compound & symmetry & functional & result \\
\hline
stibioclaudetite (SbAsO₃) & #14 & r²SCAN+rVV10 & computed smallest valence-to-conduction band separation at the same k-point 3.88 eV \\
neptunium niobium oxide (NpNbO₄) & #15 & r²SCAN, with HSE06's ε∞ & εs 24.5 \\
Pt₄Te₃I₄ & #2 & r²SCAN+rVV10 & mean atomic volume 30.7 Å³ per atom \\
manganese iron silicide (Mn₄FeSi₃) & #162 & r2SCAN meta-GGA & mean atomic volume 12.4 Å³ per atom \\